| Formula | Case | Method | Remark | Shift of the vacuum level from the unmodified surface (against the potential deep in the slab) [eV] |
|---|---|---|---|---|
| Si(100)-p(2×2) + 8.5 F/nm², adsorbed on the bare buckled-dimer surface | periodic surface cell, 1.18 nm² in area | HSE06//r2SCAN+rVV10 | a rebuilt layer, which a real surface needn't reach; r2SCAN+rVV10 missed its lab check on level shifts | 1.36 |
| F-substituted a-HfO2, 3.3 of the initial 6.7 OH per nm² exchanged for F | periodic surface cell, 1.20 nm² in area | rev-vdW-DF2//r2SCAN+rVV10 | a rebuilt layer, which a real surface needn't reach; one patch of a glass that a learned potential made | 1.12 |
| a rearranged form of amorphous Al2O3 with OH, after replacing 5.4 OH per nm² by Cl | 1.11 nm² cell | RPBE//r2SCAN+rVV10 | a rebuilt layer, which a real surface needn't reach; one patch of a glass that a learned potential made | 2.76 |
| HCl-covered AlN(10-10) (1.1 HCl/nm², initially bare) | periodic surface cell, 0.93 nm² in area | RPBE//r2SCAN+rVV10 | - | 0.57 |
| a rearranged form of amorphous SiO2 with OH, after replacing 2.8 OH per nm² by F | 1.45 nm² cell | RPBE//r2SCAN+rVV10 | one patch of a glass that a learned potential made | 0.63 |
| Si0.5Ge0.5(100)(2×1) with one H on each dimer atom and 2.4 HF per nm² adsorbed onto it | periodic surface cell, 1.23 nm² in area | r2SCAN+rVV10 | a rebuilt layer, which a real surface needn't reach; one random arrangement of the alloy; this method missed its lab check on level shifts | 0.42 |